Calculated properties

Compound & Space group & Case & Theory & Remark & Result \\
\hline
orthorhombic Ba2MgAl3Ge4 & C222, orthorhombic & substitutional Ga on the Al site (Ga_Al) (5-fold site), 1/9 substitution & PET-OMAD-S (machine-learned potential) & - & substitutional energy 0.00 eV \\
trigonal Mg2Y3In & P-3m1, trigonal & (11-20) facet, thickness t = 10.6 Å & r2SCAN & - & calculated band gap 0.00 eV \\
monoclinic Sn4Ge4Se5Te3 & Pm, monoclinic & - & MS1 & - & hole effective mass (harmonic mean over directions) 0.351 mₑ \\
Sc2NiAl4Ge2 & I4/mmm & (101) surface, 7.8 Å film & HSEsol & doubtful: it includes the strain energy of another functional's geometry & surface energy per unit area 1.47 J m⁻² \\
tetragonal Co2ZnAl3 & P4/mmm, tetragonal & - & HSE06 & - & DOS within ~0.2 eV of E_F 0.222 states/eV per atom; electron spin polarization in an energy window around E_F -2.50 %; maximum local spin moment 1.036 μ_B \\
monoclinic Sc3Cu7Zn2 & C2/m, monoclinic & neutral Cu monovacancy (V_Cu) (7-fold site), 36 atoms per supercell, pure elements as reference & r2SCAN & - & E_f 1.40 eV \\
Ca4Sn2N & - & (001) slab, thickness ≈ 7 Å, indices referred to the ordered cell & r2SCAN & - & workfunction 3.27 eV \\
tetragonal Rh4Pt5Zn & P4/mmm, tetragonal & (101) facet, thickness t = 5.4 Å & r2SCAN & - & workfunction 5.13 eV \\
cubic PdCu4In & F-43m, cubic & substitutional Mg on the In site (Mg_In), 1/4 substitution & HSE06 & - & DOS within ~0.4 eV of E_F 0.264 states/eV per atom \\
tetragonal Y5NiAu4 & P4/mmm, tetragonal & - & SevenNet-l3i5 (machine-learned potential) & - & ΔE_f -0.77 eV/atom \\
hexagonal CaNi2Ga & P63/mmc, hexagonal & (10-10) facet, thickness t = 3.5 Å & MACE-MPA-0 (machine-learned potential) & - & surface energy per unit area 1.35 J m⁻² \\
tetragonal Ti3Ru2 & P4/mmm, tetragonal & (101) facet, thickness t = 6.0 Å & PBEsol & - & calculated band gap 0.00 eV \\
tetragonal NbZn & P4/nmm, tetragonal & - & r2SCAN & - & DOS within ~0.4 eV of E_F 0.797 states/eV per atom \\
tetragonal Sn3Te & P4/mmm, tetragonal & (110) facet, thickness t = 9.2 Å & PET-OMat-S (machine-learned potential) & - & surface energy per unit area 0.19 J m⁻² \\
MnPtGe & P-6m2 & (11-20) surface, 6.4 Å film & MS-B86bl & - & calculated band gap 0.00 eV \\
tetragonal FeCu8 & I4/mmm, tetragonal & (110) facet, thickness t = 10.7 Å & MACE-MPA-0 (machine-learned potential) & not the ground state & surface energy per unit area 1.34 J m⁻² \\
Sc2In2TeSe3 & R3m & - & MACE-MPA-0 (machine-learned potential) & - & cell volume per atom 27.3 Å3/atom \\
EuPdP & P63/mmc & (11-20) surface, 8.2 Å film & HSE06 & doubtful: the cells may be in different spin or electronic states, so their differences needn't come from the stated change & magnetization M 2.19 μ_B/atom \\
chalcopyrite zinc tin phosphide & I-42d, tetragonal & substitutional Co on the Zn site (Co_Zn), 12.5% Co substitution & r2SCAN & - & total magnetic moment per cell 2.993 μ_B; maximum local spin moment 2.153 μ_B \\
monoclinic Cd3SSeTe & Cc, monoclinic & substitutional Bi on the Te site (Bi_Te), 1/6 substitution & HSE06 & doubtful: it includes the strain energy of another functional's geometry & substitutional energy 2.30 eV \\
triclinic HfSnPt2Se8 & P-1, triclinic & substitutional Ta on the Sn site (Ta_Sn), 1/4 substitution & HISS & - & DOS within ~0.4 eV of E_F 0.098 states/eV per atom \\
cuprite (copper(I) oxide) & - & substitutional Re on the Cu site (Re_Cu), 1/16 substitution & PBEsol & - & substitutional energy 3.21 eV \\
α-silver aluminate & - & substitutional Mo on the Al site (Mo_Al), 1/7 substitution & r2SCAN & - & calculated energy separation between the highest filled and lowest empty states 0.362 eV \\
monoclinic AgFeZr2F11 & C2/m, monoclinic & substitutional Sc on the Zr site (Sc_Zr), 1/4 substitution & r²SCAN+rVV10 & - & substitutional energy -0.35 eV \\